First-principles data

Task: estimate the DD-PBE0 on HSE06 geometries result for the tungsten–zirconium complex (W_Hf–Zr_Hf) in monoclinic HfO2 (charge +1, spin 1/2, about C1 symmetry, nucleus: Hf with 7 O at 2.04 to 2.23 Å, 3.42 Å from the atom with the most spin) (remark: hardly checked against measurements for such a metal; the isotropic part lacks core polarization).
Answer: ¹⁷⁷Hf isotropic hyperfine parameter a_iso 26.9 MHz and ¹⁷⁷Hf dipolar HFC A_dip (A∥ = A_iso + 2A_dip) 1.04 MHz